DFT results

r²SCAN run on Ta substituting for Ir at the Σ3 (111)[1-10] symmetric tilt grain boundary in IrAl with the CsCl structure, 0.62 nm² per solute atom (remark: not checked against measurements) finished: E_seg at the most stable segregation site, relative to a substitutional site in bulk IrAl (negative if bound) = -1.31 eV